RPBE//rev-vdW-DF2 gives the elementary step CH₃CH₂OH* → CH₂CH₂OH* + H* on PF₃-covered Rh(111) with 3.0 preadsorbed PF₃ per nm² (surface cell area 1.01 nm²) (remark: not checked against measurements) a ΔrE for separately adsorbed species of 0.31 eV.

r²SCAN+rVV10 predicts that the ligand transfer O* + WOF4 → O-WOF3* + F*, which hands F to a top Hf atom (originally bonded to 6 O) on clean monoclinic HfO₂(-111) surface (1.31 nm² surface cell) (remark: not checked against measurements; the ligand ends on another atom) has a reaction energy from the separated reactants to the product, at the best site found of -3.22 eV.

r²SCAN+rVV10//rev-vdW-DF2 gives the reaction CH3CH2CH2* → CH3CHCH2* + H* on Al/Cu-terminated θ-CuAl2(101) (remark: not checked against measurements) a ΔrE for separately adsorbed species of 0.69 eV.

PBE0-D3(BJ) on r²SCAN+rVV10 geometries predicts that the reaction Ti-O + CH3OH → Ti-OCH3 + H-O of one molecule with one Ti-O bond in vitreous TiO₂ (attack at the Ti of one TiO6 unit, 1.95 Å bond taken as typical, leaving O shared by 3 Ti at 107° and 135° to this bond) (remark: the same calculation in r2SCAN+rVV10 missed its lab check on reaction energies; a learned potential made the glass; other bonds change too; the search is unsure in glasses with a metal; the attacked bond doesn't fully break) has an energy change on reaction, starting from the free gas and the gas-free glass (negative when favoured) of 2.56 eV.

RPBE//rev-vdW-DF2 predicts that the reaction HN(CH3)2* → N(CH3)2* + H* on Al-terminated γ-TiAl(110) precovered with 8.8 C per nm² (surface cell area 1.37 nm²) (remark: not checked against measurements; the surface itself rearranges; the layer rearranges into a lower form than its reference; an adsorbed state may be short-lived; the layer has a lower arrangement that the search missed; may include a further rebuilding of the surface; the layer is metastable) has a ΔrE for separately adsorbed species of -0.75 eV.

r²SCAN+rVV10//rev-vdW-DF2 predicts that the reaction Zr(CH3O)* → Zr* + CH3O* on Al-terminated D023-ZrAl3(110) (remark: this method puts whole depositions too far uphill) has a ΔrE for separately adsorbed species of 0.41 eV.

r²SCAN+rVV10//rev-vdW-DF2 gives the rearrangement of adsorbed Ta(NH₃)I₅ to adsorbed Ta(NH₂)(HI)I₄ on the N-terminated (10-11) surface of ε-TaN (remark: this method puts whole depositions too far uphill) a ΔrE for separately adsorbed species of 1.51 eV.

r²SCAN+rVV10//rev-vdW-DF2 predicts that the transfer of one oxygen atom from adsorbed MoOBr to the Mo/N-terminated β-Mo₂N(001) surface to leave adsorbed MoBr (remark: this method puts whole depositions too far uphill) has a ΔrE for separately adsorbed species of 1.38 eV.

RPBE//rev-vdW-DF2 predicts that the CoSi₂(110) surface reaction SiIN(C(CH₃)(NCH(CH₃)₂))(CH(CH₃)₂) → SiN(C(CH₃)(NCH(CH₃)₂))(CH(CH₃)₂) + I (Co/Si termination, all species adsorbed) (remark: not checked against measurements) has a ΔrE for separately adsorbed species of -1.19 eV.

rev-vdW-DF2//r²SCAN+rVV10 gives the reaction O-SiMe(NMe2)2* + H2O → O-SiMe(NMe2)(OH)* + HNMe2 (co-reactant's ligand exchange; following O-H* + SiMe(NMe2)3 → O-SiMe(NMe2)2* + HNMe2; the grafted Si is bonded to one O of the surface) on α-cristobalite SiO₂(101) at a hydroxyl coverage of 4.9 nm⁻² (one OH per silanol Si) (1.63 nm² supercell) (remark: not checked against measurements; the by-product is still bonded) a relative energy of the adsorbed product state before desorption (separated reactants = 0) of 0.14 eV.

r²SCAN on r²SCAN+rVV10 geometries gives the reaction Sc-O + HF → Sc-F + H-O of one molecule with one Sc-O bond in vitreous Sc₂O₃ (avg. over 3 typical bond sites) (remark: the same calculation in r2SCAN+rVV10 missed its lab check on reaction energies; a learned potential made the glass; the search is unsure in glasses with a metal; many such bonds gave no path; at some sites the attacked bond doesn't fully break; at some sites it includes a lasting rearrangement of the glass) an energy change on reaction, starting from the free gas and the gas-free glass (negative when favoured) of -0.17 eV.

optB88-vdW//rev-vdW-DF2 gives the splitting of surface-bound HCOOH into surface-bound COOH and H on the molybdenum (321) surface already carrying 2.4 cyclopentadienyl ligands per square nanometer (surface cell area 1.67 nm²) (remark: not checked against measurements; the layer has a lower arrangement that the search missed) a ΔrE for separately adsorbed species of -0.21 eV.

rev-vdW-DF2 gives the reaction CH3N(CH2)CH2* → CH2N(CH2)CH2* + H* on Al/Cu-terminated η2-CuAl(001) (axes b < c < a) (remark: not checked against measurements) a ΔrE for separately adsorbed species of 0.71 eV.

optB88-vdW//rev-vdW-DF2 predicts that C2* → 2 C* on the Si-terminated Mo₅Si₃(110) surface (remark: not checked against measurements) has a ΔrE for separately adsorbed species of 0.00 eV.

r²SCAN+rVV10//rev-vdW-DF2 predicts that the fragmentation of surface-bound SiI₂N(CH₃)₂ into N(CH₃)₂ and SiI₂ adsorbates on ZrSi₂(021) (Si as the terminating layer, unit cell edges c < a < b) (remark: not checked against measurements) has a ΔrE for separately adsorbed species of -0.63 eV.

ωB97M-V//r²SCAN+rVV10 predicts that the ligand transfer F* + In(CH3)3 → CH3* + InF(CH3)2, which hands CH3 to a top Sc atom (originally bonded to 5 F) on (100) ScF₃ at the fivefold site (1.62 nm² surface cell) (remark: not checked against measurements; the product has a lower form) has a ΔEr from isolated reactants to desorbed products of 1.97 eV.

r²SCAN+rVV10//rev-vdW-DF2 predicts that the dissociation of adsorbed CH₃CH₂I into CH₃CHI* and H* on Ru(0001) bearing 1.3 2,3-dimethyl-1,3-butadiene per nm² (1.59 nm² cell, dmbd: 2,3-dimethylbutadiene) (remark: not checked against measurements) has a ΔrE for separately adsorbed species of 1.50 eV.

optB88-vdW//rev-vdW-DF2 predicts that surface Al(CH₃)Cl splitting into AlCl and CH₃, all adsorbed, on Al/Rh-terminated RhAl(110) precovered with 5.9 Al(CH₃) per nm² (surface cell area 1.01 nm²) (remark: this method puts whole depositions too far uphill; the layer rearranges into a higher form than its reference, and a lower one may exist) has a ΔrE for separately adsorbed species of 1.33 eV.

r²SCAN on r²SCAN+rVV10 geometries gives the reaction Si-H + HBr → Si-Br + H2 of one molecule with one Si-H bond in hydrogenated amorphous SiC with 42 atomic percent hydrogen (simulated as Si₄₀C₄₄H₆₀) (one representative bond, length 1.48 Å, reacting Si center with 1 H and 3 C neighbors, departing H with 1 Si) (remark: the same calculation in r2SCAN+rVV10 missed its lab check on reaction energies; the glass is a bond-switching model) an energy change on reaction (starting from the free gas and the empty glass, by-product lost to the gas phase, negative if energetically favoured) of -0.11 eV.

rev-vdW-DF2 gives the reaction HfH(NH2)CpCl* → HfHCpCl* + NH2* on Hf/N-terminated HfN(100) (remark: this method puts whole depositions too far uphill) a ΔrE for separately adsorbed species of 0.73 eV.

optB88-vdW//rev-vdW-DF2 predicts that the reaction Si3H8* → SiH3SiHSiH3* + H* on Si-terminated IrSi(011) (axes b < a < c) precovered with 2.5 CH2CHCH2 per nm² (surface cell area 1.57 nm²) (remark: not checked against measurements; it may split as it lands; the layer rearranges into a higher form than its reference, and a lower one may exist; an adsorbate has partly split) has a ΔrE for separately adsorbed species of -1.20 eV.

PBE0-D3(BJ) on r²SCAN+rVV10 geometries predicts that the reaction Si-O + NH3 → Si-NH2 + H-O of one molecule with one Si-O bond in glassy SiO_x at x = 1.5 (Si₄₄O₆₆ structural model) (at one Si–O bond (1.64 Å) chosen for its low-lying transition state, where the attacked Si has 3 O and 1 Si neighbors and the leaving O has 2 Si neighbors and a bond angle of 141°) (remark: the same calculation in r2SCAN+rVV10 missed its lab check on reaction energies; the glass is a bond-switching model) has an energy change on reaction, starting from the free gas and the gas-free glass (negative when favoured) of 0.40 eV.

RPBE//rev-vdW-DF2 gives the dissociation of adsorbed NiCl₂ into adsorbed NiCl and Cl on Al/Ni-terminated NiAl(110) with 12.8 preadsorbed Al atoms per nm² (surface cell area 0.94 nm²) (remark: this method puts whole depositions too far uphill; it may split as it lands; the surface itself rearranges) a ΔrE for separately adsorbed species of -0.05 eV.

RPBE//r²SCAN+rVV10 gives the reaction C2H5* + H* → C2H6(g) (recombinative desorption) at two neighbouring top atoms (Al-C2H5 and Al-H) on H-passivated AlN(0001), except at the reaction site (0.75 ML H coverage, 1.00 nm² surface cell) (remark: not checked against measurements) a reaction energy to the separated products of 1.64 eV.

RPBE//rev-vdW-DF2 predicts that the reaction Mo(CH3C(CH2)(CH3)N)((CH3)3CN)* → Mo((CH3)3CN)* + CH3C(CH2)(CH3)N* on Mo/Si-terminated tetragonal MoSi2(110) (remark: this method puts whole depositions too far uphill) has a ΔrE for separately adsorbed species of 0.82 eV.

r²SCAN+rVV10 predicts that the reaction NH2* + H* → NH3(g) (recombinative desorption) at two neighbouring top atoms (In-NH2 and In-H) on H-passivated InN(0001), except at the reaction site (0.75 ML H coverage, 1.30 nm² surface cell) (remark: not checked against measurements; the surface rearranged as it relaxed) has a reaction energy to the separated products of 1.32 eV.

rev-vdW-DF2 predicts that the reaction cyclo[CH(SiH)CHCHCHCH]* → cyclo[CH(Si)CHCHCHCH]* + H* on Si/Ti-terminated C54-TiSi₂(131) (axes a < b < c) (remark: not checked against measurements) has a ΔrE for separately adsorbed species of -0.04 eV.

optB88-vdW//rev-vdW-DF2 predicts that the reaction Ru(CH₃)F₄* + H* → RuF₄* + CH₄* on the Al/Ru-terminated RuAl(110) surface (remark: this method puts whole depositions too far uphill) has a ΔrE for separately adsorbed species of -0.32 eV.

rev-vdW-DF2 on r²SCAN+rVV10 geometries predicts that the reaction W-O + HBr → W-Br + H-O of one molecule with one W-O bond in vitreous WO₃ (for one 2.02 Å W–O bond chosen for its low-energy transition state, attacked W coordinated by 5 O, leaving O by 2 W, W–O–W angle 145°) (remark: the same calculation in r2SCAN+rVV10 missed its lab check on reaction energies; a learned potential made the glass; other bonds change too; its cells are open ones, with large voids; the search is unsure in glasses with a metal; the molecule splits at another bond first; the attacked bond doesn't fully break) has an energy change on reaction, starting from the free gas and the gas-free glass (negative when favoured) of -0.74 eV.

optB88-vdW//rev-vdW-DF2 gives SiH₃Cl(ads) → SiH₂Cl(ads) + H(ads) on Me-amd-precovered (1.9 nm⁻²) Ni/Si-terminated NiSi(111) (1.54 nm² cell, Me-amd: N,N'-dimethylacetamidinate) (remark: not checked against measurements; an adsorbed state may be short-lived; the layer rearranges into a higher form than its reference, and a lower one may exist; the search may have missed a lower arrangement of the layer) a ΔrE for separately adsorbed species of -1.02 eV.

RPBE//r²SCAN+rVV10 predicts that the etch step *TaCl2 + *Cl → TaCl3(g) (the Ta is an adatom, and takes Cl from the terrace) on Ta(110) with its terrace covered by 3.3 Cl per nm² (1.23 nm² surface cell) (remark: not checked against measurements; other bonds change too) has a reaction energy to the separated products of 3.44 eV, a surface reaction energy before product desorption of 0.33 eV, an energy change on desorption of the gaseous product of 3.12 eV and an energy cost of releasing the gaseous product from its lowest adsorbed form found of 3.03 eV.

rev-vdW-DF2//r²SCAN+rVV10 gives the reaction O-H* + SiH2(NEt2)2 → O-SiH2(NEt2)* + HNEt2 (first ligand exchange) on hydroxylated wurtzite ZnO(10-10), with 3.0 terminal OH, 3.0 bridging OH and 3.0 H2O per nm² (1.34 nm² cell) (remark: not checked against measurements; the by-product is still bonded) an energy change from separated reactants to products still adsorbed on the surface of -0.48 eV and a ΔE_des of the gaseous product of 0.71 eV.